Compound; Symmetry; observed; Functional; Remark; Energy of formation [eV per atom]
tetragonal diiron carbide; I4/mcm; Fe2C (phase not stated): formation enthalpy = 4.93 kcal/mol (298 K); SOGGA; -; 0.20
rhombohedral Al1 Co1 F6; R-3; -; DFT-r2SCAN; -; -2.96
MoSi5Sn6; P3m1; -; DFT-PBEsol; -; 0.43
Ga5SbAs4; I-4m2; -; r2SCAN+D4+SOC; -; -0.38
trigonal Cd3 Hg3 Se5 Te1; P3m1; -; DFT-PBEsol; -; -0.36
KNa2TlBr2Cl2; P2/m; -; PET-OMat-S+D3(BJ) (machine-learned potential); -; -1.76
tetragonal Al1 Cd1 Ir4 Si2 Sr4; I4mm; -; PET-OMat-S (machine-learned potential); -; -0.56
orthorhombic As4 Ba1 Co2 Rh2 Sr1; C222; -; AM05; doubtful: it includes the strain energy of another functional's geometry; -0.69
H4NI; P4/nmm; H4NI (Fm-3m): formation enthalpy = -201.4 kJ/mol (298 K); PBEsol+D3(BJ); -; -0.65
hexagonal Au1 In2 Pt1 Ti2; P-6m2; -; DFT-HSE06; -; -0.48
rhombohedral Al2 Cd2 O5; R3m; -; SCAN+rVV10; doubtful: it includes the strain energy of another functional's geometry; -2.24
rhombohedral Ca3 Pb1 S8 Sr3; R-3m; -; SevenNet-0 (machine-learned potential); -; -1.70
KLiCdS2; P2/c; -; r2SCAN+rVV10; doubtful: it includes the strain energy of another functional's geometry; -1.11
Y2PdGa; Amm2; -; DFT-r2SCAN; -; -0.82
monoclinic I4 In1 Na1 Rb2; P2/m; -; r2SCAN+SOC; doubtful: it includes the strain energy of another functional's geometry; -1.45
Ti3Mo3SnGe; R3; -; DFT-r2SCAN; -; -0.31
cubic C2 N4 Sn1; Pn-3m; -; vdW-DF3-opt2; -; 0.41
Mg4CdZnS6; P2/m; -; DFT-PBEsol; -; -1.17
WCuIrRh; I-4m2; -; PET-OMat-S (machine-learned potential); -; -0.17
tetragonal Ir1 Ni1 Sn4; P4/mmm; -; DFT-r2SCAN; -; -0.22
hexagonal B1 Ga1 Ta2; P63/mmc; -; DFT (LDA); -; -0.51
TiNb2RuN4; Pmm2; -; DFT-r2SCAN; -; -0.96
monoclinic Cs1 H5 K3 Na1; Cm; -; DFT-r2SCAN; -; -0.24
Cu2FeI4; I-42m; -; DFT-HSE06; -; -0.56